When NiPd7B4 [Cm] is calculated with r²SCAN, the smallest first-neighbour distance of nickel is 1.984 Å and the maximum distance from Ni to its first-shell neighbors is 2.018 Å.
When Pd5Co2SiGe3 [P3m1] is calculated with MACE-MPA-0 (machine-learned potential) (remark: without LO-TO splitting), the top zone-centre optical mode is 244 cm⁻¹.
We ran evGW0@r²SCAN on InB2N3 [P63/m] and found that its calculated band gap Eg is 3.35 eV.
When B3 Ir2 [No. 194] is calculated with MS-B86bl, the mean atomic volume is 10.1 A^3/atom.
We ran GW (G0W0@HSE06) on PbZrO3 [Amm2] (+4.5% shear strain between [100] and [010]) and found that its calculated band gap Eg is 3.96 eV.
We ran PBE0-1/3 on C4H5IN2O [No. 2] (at 2 GPa) and found that its calculated minimum direct energy gap is 6.122 eV.
When Co1 Fe1 Ti1 V1 [No. 216] is calculated with rVV10, the net magnetization is 0.44 Bohr magnetons per atom.
When SnNi5 [P-62m] is calculated with PET-OMat-S (machine-learned potential), the formation enthalpy is -0.08 eV/atom.
When rhombohedral graphite (carbon) [No. 166] (-1.2% uniaxial strain along [1-100]) is calculated with rev-vdW-DF2 (remark: doubtful: the cells may differ in a second way, such as a distortion that only some of them made, so their differences needn't come from the stated change), the average transverse strain is 0.123 %.
When CrCo3Sb4 [P-3m1] (spins 120° spiral) is calculated with LDA, the net magnetization is 0.00 Bohr magnetons per atom.
We ran HLE17 on indium vanadate-V (+2.4% biaxial strain in the (001) plane, other dimensions held) (remark: doubtful) and found that its electron effective mass m* is 2.40 m_e.
We ran r²SCAN+D3(BJ)-ATM on C6HF5O [No. 9] (-2% uniaxial strain along [100]) and found that its electron effective mass m* is 0.65 m_e.